First-principles data

clean Y$_2$O$_3$(111) slab with the bixbyite structure, reaction Y* + 3 HCl(g) + 2 pyridine(g) → Y vacancy holding 3 H + YCl3(py)2(g) (py = pyridine) at a top Y atom (originally bonded to 5 O), 1.94 nm² cell / r²SCAN+rVV10 (remark: not checked against measurements) / overall reaction energy per removed atom -3.08 eV